Q: What does r²SCAN+rVV10 give for the NH3 adsorption complex on clean Ti(0001) (undissociated, 0.84 molecules/nm²) (remark: the slab's magnetism is unchecked; the slab's magnetism is probably much exaggerated)?
A: The Φ(with adsorbate) − Φ(without adsorbate) is -0.70 eV and the absolute Hirshfeld spin moment of the adsorbate is 0.17 Bohr magnetons.

Task: estimate the r²SCAN+rVV10 result for Si2H6 adsorbed on a free sheet of graphene (coverage 0.77 per nm², intact).
Answer: Φ(with adsorbate) − Φ(without adsorbate) 0.06 eV

Q: What does r²SCAN+rVV10 give for F* on clean Al(111) (at an adsorbate coverage of 0.91 per square nanometre)?
A: The Φ(with adsorbate) − Φ(without adsorbate) is 0.39 eV and the absolute Hirshfeld spin moment of the adsorbate is 0.00 Bohr magnetons.

Task: estimate the r²SCAN+rVV10 result for AlEt3 adsorbed on bare θ-TaN(0001), ending in Ta (undissociated, 1.12 molecules/nm²) (remark: the surface is metastable, as it has a lower form).
Answer: Φ(with adsorbate) − Φ(without adsorbate) -1.23 eV

Task: estimate the r²SCAN+rVV10 result for C2H2 on the bare (010) surface of orthorhombic NiSi (Pnma, b the shortest lattice parameter) (undissociated, 0.89 molecules/nm²) (remark: the thin slab distorts; the surface is metastable, as it has a lower form).
Answer: Φ(with adsorbate) − Φ(without adsorbate) -0.22 eV

Task: estimate the rev-vdW-DF2 result for CH3CH(CH2)CH3-precovered (2.8 nm⁻²), Al-terminated RuAl(100) with adsorbed RuO4 (1.07 nm² surface supercell) (remark: the surface itself rearranges; the layer rearranges into a higher form than its reference, and a lower one may exist).
Answer: change in surface work function after adsorption 0.95 eV and highest harmonic vibrational frequency of the adsorbate 521 cm⁻¹

Task: estimate the rev-vdW-DF2 result for the Si/Ti-terminated Ti5Si3(0001) surface with adsorbed Ti(N(CH3)2) (remark: the program warned about an electronic state).
Answer: work function change upon adsorption at one adsorbate per 1.44 nm² -0.71 eV and highest harmonic vibrational frequency of the adsorbate 2991 cm⁻¹